Simulation summary

Calculations on F in an interstitial position in rhombohedral Hf₃MoC₄ (space group R3̄m, #166) with r2SCAN yield a change of the cell's net moment with one F atom added of 0.00 μB.
With r2SCAN, we obtain for F in an interstitial position in monoclinic HfNb₅C₆ (space group C2/m, #12) a change of the cell's net moment with one F atom added of 0.00 μB.